We ran DFT (LDA) on monoclinic SnGeSSe in P21/m and found that its bulk modulus B0 is 40 GPa.
When orthorhombic Cr2Fe in Fmmm is calculated with SevenNet-0 (machine-learned potential), the bulk modulus B0 is 177 GPa.
When Si2CGe in Fmm2 is calculated with TM, the DOS within ~0.2 eV of EF is 0.062 states/eV per atom.
We ran r²SCAN+SOC on orthorhombic La2InGe in Amm2 and found that its DOS within ~0.4 eV of EF is 0.802 states/eV per atom.
When rhombohedral ZrInSeS in R3m is calculated with optB86b-vdW, the DOS within ~0.2 eV of EF is 0.498 states/eV per atom and the Fermi velocity averaged over the Fermi surface is 4.394 10⁵ m/s.
We ran r²SCAN+D4 on Bi5SbSe3Te6 in Cm (remark: doubtful: it includes the strain energy of another functional's geometry) and found that its ΔHf is -0.31 eV per atom.
When Ag substituting for Pb in α-PbO in P4/nmm (25% Ag) is calculated with DFT-r2SCAN, the calculated largest energy gap near the Fermi level is 0.754 eV and the calculated energy gap between occupied and unoccupied states is 0.000 eV. Experiment gives undoped PbO (tetragonal, P4/nmm) a band gap of 1.9 eV (indirect).
When FeCu2Pt2Pd4 in Imm2 is calculated with DFT-r2SCAN, the theoretical density is 13.04 g/cm3, the mean nearest-neighbour (NN) spacing is 2.628 Å, the unit-cell edge length a is 3.866 Å, the length of lattice vector b is 8.159 Å, the lattice parameter c is 8.061 Å and the average nearest-neighbor distance around Pt (CN = 12) is 2.706 Å.
We ran PBEsol+DMFT on L12 Ni3Fe in Pm-3m and found that its maximum long-time d-shell magnetic moment in the paramagnetic phase is 2.522 Bohr magnetons and its instantaneous d-shell moment (maximum over sites) is 2.747 Bohr magnetons.
When a neutral I vacancy (Va_I) (site 2 of 2) in orthorhombic iodine (I) in Cmcm (32-atom supercell, referenced to the pure elements) is calculated with HSE06+D3(BJ) (remark: doubtful: it includes the strain energy of another functional's geometry), the defect formation energy is 1.49 eV.
We ran DFT-PBEsol on a neutral vacant Ru site (Va_Ru) (8-fold site) in tetragonal WRu5Si4 in P4/mmm (supercell of 40 atoms) and found that its DOS within ~0.4 eV of EF is 0.372 states/eV per atom.
We ran DFT-r2SCAN on Ba3Sr in P-6m2 and found that its unit-cell edge length a is 4.455 Å, its lattice parameter c is 14.80 Å, its theoretical density is 3.262 g/cm3, its mean nearest-neighbour (NN) spacing is 4.455 Å and its shortest interatomic distance is 4.455 Å.